DFT results

We ran TPSS on Mg$_3$AlB$_8$ (space group P6/mmm) and found that its N(E) within ~0.4 eV of E$_F$ is 0.184 states/eV per atom. When LiNbIrAl (space group P-43m) is calculated with optPBE-vdW, the N(E) within ~0.4 eV of E$_F$ is 0.402 states/eV per atom and the energy relative to the F-43m ordering is 306.8 meV per atom. We ran HSE06 on Pb$_5$Si$_4$C$_3$ (space group Pm) (at 1 gigapascals) and found that its N(E) within ~0.4 eV of E$_F$ is 0.195 states/eV per atom. We ran HSE06 on Mn4P3 (space group C2/m) (at 9 GPa) and found that its N(E) within ~0.4 eV of E$_F$ is 0.336 states/eV per atom, its spin polarization ratio near the Fermi energy is -23.17 % and its maximum spin magnetic moment on a single atom is 3.344 μ_B. We ran PBEsol on Pt$_3$Ni$_5$ (space group R3m) (FM spin arrangement) and found that its N(E) within ~0.4 eV of E$_F$ is 1.496 states/eV per atom, its spin polarization ratio near the Fermi energy is -53.52 % and its maximum spin magnetic moment on a single atom is 0.768 μ_B. We ran LAK on Ga$_3$Al$_5$N$_7$Sb (space group P3m1) and found that its N(E) within ~0.4 eV of E$_F$ is 0.069 states/eV per atom. We ran optB88-vdW on LuSe$_5$ (space group Cmcm) (+1.5% isotropic strain within the (010) plane) and found that its N(E) within ~0.4 eV of E$_F$ is 0.564 states/eV per atom. When VSe2 (space group P-3m1) (spins alternating (10-10) planes) is calculated with rev-vdW-DF2, the N(E) within ~0.4 eV of E$_F$ is 0.689 states/eV per atom, the maximum spin magnetic moment on a single atom is 0.000 μ_B and the energy relative to the solution obtained from ferromagnetic initial spins is 2.73 meV per V atom. When Zr$_2$TiCo$_2$Si$_3$ (space group Cmc2$_1$) (ε$_{biax}$ = +2% in the (001) plane, all other strains zero) is calculated with HSE06, the N(E) within ~0.4 eV of E$_F$ is 0.515 states/eV per atom, the strain energy E$_s$ is 15.32 meV per atom and the average of the two in-plane principal stresses (tension taken as positive) is 7.925 GPa. When Ba$_2$Mg$_4$PdPt (space group Pm) is calculated with r2SCAN, the N(E) within ~0.4 eV of E$_F$ is 0.530 states/eV per atom. We ran LDA on TlCoF3 (space group P4/mmm) and found that its N(E) within ~0.4 eV of E$_F$ is 0.734 states/eV per atom and its maximum spin magnetic moment on a single atom is 2.569 μ_B. We ran HISS on TiRu6Ge6 (space group P6/mmm) and found that its N(E) within ~0.4 eV of E$_F$ is 0.276 states/eV per atom, its spin polarization ratio near the Fermi energy is -30.88 % and its maximum spin magnetic moment on a single atom is 0.728 μ_B. When FeZn$_{12}$ (space group Im-3) is calculated with BLYP, the N(E) within ~0.4 eV of E$_F$ is 0.409 states/eV per atom, the spin polarization ratio near the Fermi energy is -14.76 % and the maximum spin magnetic moment on a single atom is 1.875 μ_B. When β-Mn-type Mo$_3$Al$_2$C (uniaxial strain ε = +1.6% along [111]) is calculated with PBEsol, the N(E) within ~0.4 eV of E$_F$ is 0.669 states/eV per atom, the strain energy E$_s$ is 3.155 meV per atom and the uniaxial stress σ (positive in tension) is 5.021 GPa. We ran HSE12s+SOC on Mo$_2$Re$_2$S$_7$Se (space group P3m1) (at 0.5 gigapascals) and found that its N(E) within ~0.4 eV of E$_F$ is 0.307 states/eV per atom. When Sc4CSeS2 (space group F222) is calculated with HSE06, the N(E) within ~0.4 eV of E$_F$ is 0.306 states/eV per atom. We ran rev-vdW-DF2 on orthorhombic Mo3ReS6Te2 (space group Imm2) and found that its N(E) within ~0.4 eV of E$_F$ is 0.289 states/eV per atom. When MnFe$_{15}$ (space group Pm-3m) is calculated with PBEsol, the N(E) within ~0.4 eV of E$_F$ is 0.983 states/eV per atom, the spin polarization ratio near the Fermi energy is 38.52 % and the maximum spin magnetic moment on a single atom is 2.381 μ_B. When Ag$_2$CrO$_2$ (space group P-3m1) (120-degree spiral spin configuration) is calculated with LDA, the N(E) within ~0.4 eV of E$_F$ is 0.503 states/eV per atom and the maximum spin magnetic moment on a single atom is 2.026 μ_B. We ran r2SCAN on Ir$_4$CuAuZn$_6$ (space group P2/m) and found that its N(E) within ~0.4 eV of E$_F$ is 0.245 states/eV per atom and its energy relative to the C2/m ordering is -5.651 meV per atom. We ran r2SCAN on calcium platinum copper boride (CaPt3CuB) (space group P6/mmm) (on the lattice of CaNi3CuB) and found that its N(E) within ~0.4 eV of E$_F$ is 0.222 states/eV per atom. When Sn4Zn4SeSTe6 (space group P-1) is calculated with r2SCAN, the N(E) within ~0.4 eV of E$_F$ is 0.237 states/eV per atom. We ran r2SCAN on Ta$_3$Mn$_8$Zn (space group P3m1) and found that its N(E) within ~0.4 eV of E$_F$ is 0.893 states/eV per atom, its spin polarization ratio near the Fermi energy is 27.33 % and its maximum spin magnetic moment on a single atom is 1.913 μ_B. We ran HSE06+D3(BJ) on Hf4ZrS9Te (space group P3m1) (+0.5% biaxial strain in the (0001) plane) and found that its N(E) within ~0.4 eV of E$_F$ is 0.148 states/eV per atom. When LaY$_5$As$_6$ (space group C2/m) is calculated with HSE06, the N(E) within ~0.4 eV of E$_F$ is 0.063 states/eV per atom. We ran LDA on LiZrPdAl (space group P4/nmm) and found that its N(E) within ~0.4 eV of E$_F$ is 0.392 states/eV per atom. When Ni5In (space group Cmmm) (spins ferromagnetic) is calculated with PBEsol, the N(E) within ~0.4 eV of E$_F$ is 1.414 states/eV per atom, the spin polarization ratio near the Fermi energy is -27.57 % and the maximum spin magnetic moment on a single atom is 0.298 μ_B. When Pt$_2$NiAgAl$_8$ (space group P2/m) is calculated with HSE06, the N(E) within ~0.4 eV of E$_F$ is 0.280 states/eV per atom. When Ge2Si11C (space group Imm2) (+2.4% biaxial strain in the (100) plane, other dimensions held) is calculated with r2SCAN, the N(E) within ~0.4 eV of E$_F$ is 0.041 states/eV per atom, the strain energy E$_s$ is 16.07 meV per atom and the average of the two in-plane principal stresses (tension taken as positive) is 5.453 GPa. We ran HISS on Sr$_6$AlGaO$_2$ (space group I4/mmm) and found that its N(E) within ~0.4 eV of E$_F$ is 0.573 states/eV per atom. When Li2MgNi3H9 (space group P-3m1) (+3% biaxial strain in the (0001) plane) is calculated with WC, the N(E) within ~0.4 eV of E$_F$ is 0.141 states/eV per atom. We ran HSE12s on La$_2$NiSn (space group Pnma) and found that its N(E) within ~0.4 eV of E$_F$ is 0.568 states/eV per atom.